First-principles data

Q: What does PBE give for a (001) slab of tetragonal tungsten disilicide in I4/mmm (3.9 Å film)?
A: The surface energy is 2.38 J m-2.

Q: What does r²SCAN+rVV10 give for alpha-vanadium(V) oxide in Pmmn?
A: The ΔEf is -2.49 eV/atom.
When V2O5 (Pmmn) is measured, the formation enthalpy is -1552 kJ/mol (298 K).

Q: What does PBE give for a (001) slab of CdSb4 in P21/c (13.6 Å film)?
A: The surface energy is 0.29 J m-2.

Q: What does optB88-vdW give for a (001) slab of gold (8.2 Å film)?
A: The surface energy is 1.13 J m-2.
When Au (Fm-3m) is measured, the mean surface energy is 1.4 J/m² (solid-vapor).

Task: estimate the r²SCAN result for a (110) slab of AuLiGa in F-43m (14.9 Å film).
Answer: work function 3.54 eV

Task: estimate the HSE06@PBE result for a sheet of 1T-PtS2 in P-3m1 (3 layers).
Answer: calculated minimum direct band gap 1.731 eV

Q: What does PET-OMAD-S (machine-learned potential) give for Ta3In5 in Im-3m?
A: The volume per atom is 19.7 A^3/atom.

Q: What does LDA give for a free-standing 2D crystal of lead(II) selenide?
A: The ionisation energy is 4.72 eV.